DFT results

According to LDA, Hg₂ZnMgSeTe₃ (Amm2) (remark: doubtful: it includes the strain energy of another functional's geometry) has an energy relative to the Pmm2 order of 2.541 meV/atom.

At the WC level, ordered InAs₀.₂₅Sb₀.₇₅ (Pc) (remark: doubtful: it includes the strain energy of another functional's geometry) shows an energy relative to the Pmm2 order of 0.060 meV/atom.

According to PBEsol, ZnBeSeTe (Ima2) has an energy relative to the Pmm2 order of 2.554 meV/atom.

At the HSE06 level, Fe₃MnB₄ (Cm) (remark: doubtful: it includes the strain energy of another functional's geometry) shows an energy relative to the Pmm2 order of 6.523 meV/atom.

According to r²SCAN, GaScY₂N₄ (Pmmm) has an energy relative to the Pmm2 order of 70.71 meV/atom.

At the PBEsol level, Hg2Ge2SeS (Fmm2) shows an energy relative to the Pmm2 order of -3.449 meV/atom.

At the vdW-DF-cx level, Ni₃RuCu₃Mo (Cm) (remark: doubtful: it includes the strain energy of another functional's geometry) shows an energy relative to the Pmm2 order of -68.26 meV/atom.

At the MS-PBEl level, VMo₃S₈ (Cmcm) (remark: doubtful: it includes the strain energy of another functional's geometry) shows an energy relative to the Pmm2 order of 5.007 meV/atom.

According to LDA, Sn₃Ni₄Sb (C2/m) (remark: doubtful: it includes the strain energy of another functional's geometry) has an energy relative to the Pmm2 order of 0.525 meV/atom.

According to PET-OMat-S (machine-learned potential), AlGaSSe2 (Imm2) has an energy relative to the Pmm2 order of 0.219 meV/atom.

According to PBEsol, Al₂Ga₂AsSb₃ (Fmm2) (Amm2 order) has an energy relative to the Pmm2 order of -3.000 meV/atom.